Crystal  Space group  System  Functional  Remark  Result
Ag3NbSe2Te2  Cmm2  Cd substituting for Ag (site 2 of 2), 1 in 12  r2SCAN  -  ΔE_sub 0.27 eV
Bi₂Sb₃GaTe₉  Cm  -  MACE-MPA-0 (machine-learned potential)  doubtful: it includes the strain energy of another functional's geometry  formation enthalpy -0.20 eV atom⁻¹
Mo₃S₅Te  Cm  sheet, 1 layer  vdW-DF  -  calculated bandgap 1.63 eV
GaRbPH(11-20) slab  P3m1  7.9 Å film  MS1  -  VBM depth below vacuum 3.58 eV
Pt₈Fe₂Mn  C2/m  -  PBEsol  -  B_0 241 GPa
Ruddlesden-Popper Ba2SnO4  I4/mmm  Ir substituting for Sn, 1 in 5  r2SCAN  -  total magnetic moment per cell 1 μ_B; maximum local spin moment 0.513 μ_B
PdRa₂O₃  Immm  -  r2SCAN  -  cell length a 4.001 angstrom; unit cell dimension b 4.155 angstrom; cell length c 13.62 angstrom; mass per unit volume 8.896 g cm⁻³; average nearest-neighbor distance 2.303 angstrom; shortest interatomic distance 2.064 angstrom
Cd6SSe3Te2  Pm  neutral Cd vacancy (site 5 of 6), 24-atom cell, from the pure elements  SCAN  doubtful: it includes the strain energy of another functional's geometry  defect formation energy 3.31 eV
Ag₈Rh(110) slab  I4/mmm  12.0 Å film  vdW-DF2  doubtful: it includes the strain energy of another functional's geometry  surface energy γ 0.55 J/m²
Sr2Sc2O5  C2/m  (001) surface, 11.1 Å film  HISS  doubtful: it includes the strain energy of another functional's geometry  surface energy γ 1.07 J/m²
AlInHg₂Cl₄  Cm  -  HSE06  -  calculated maximum gap around the Fermi energy 1.532 eV; calculated electronic gap between occupied and empty levels 1.532 eV
NbTaAl₂O₈  C2  neutral tantalum-on-aluminum antisite defect (site 2 of 2), 24-atom cell, from the pure elements  TPSS  doubtful: it includes the strain energy of another functional's geometry  defect formation energy 3.47 eV